First-principles data

Calculations on an In atom (bonded to 5 O; 3.57 Å from the defect) at interstitial H (charge -1; as a hydroxyl; nearest metals In at 2.5 Å, In at 2.6 Å, In at 2.8 Å, In at 2.9 Å and In at 3.0 Å) in amorphous form of In$_{2}$O$_{3}$ with LAK on r2SCAN geometries (remark: such values missed their lab check, which had only other elements; a learned potential made the glass; it may ionize in a larger cell; metals trap two of the electrons, and in HSE06 such forms are almost never as stable as charge +1; includes a lasting rearrangement of the glass) yield a quadrupole coupling C_Q of ¹¹⁵In of 273 MHz. Calculations on a Ga atom (bonded to 5 O at 1.85 to 2.06 Å) in a-InGaO (In:Ga = 2:1) (melt-quench model no. 4, without defects) with r2SCAN with semicore states (remark: such values missed their lab check; a learned potential made the glass) yield a quadrupole coupling C_Q of ⁷¹Ga of -9.6 MHz. With HSE06 on r2SCAN geometries, we obtain for an O atom (bonded to 2 Ga and 1 Zn; 1.66 Å from the defect) at an O vacancy with two H 3.4 and 5.8 Å away (charge +2; as one H on metal and a hydroxyl; the missing O was bonded to 2 Ga and 1 Zn; the metals nearest to the vacant site are Ga at 1.7 Å, Ga at 2.0 Å, Zn at 2.2 Å, Ga at 3.3 Å and Zn at 3.4 Å) in a-GaZnO (Ga:Zn = 2:1) (remark: such values missed their lab check; a learned potential made the glass; includes a lasting rearrangement of the glass) a quadrupole coupling C_Q of ¹⁷O of 5.87 MHz. Calculations on a Be interstitial in titanium diboride (P6/mmm) with PBEsol on r2SCAN geometries (remark: not checked against measurements; may not be converged with the cell's size; it pushes an atom of B off its site) yield a solution energy (against bulk Be) of 6.05 eV.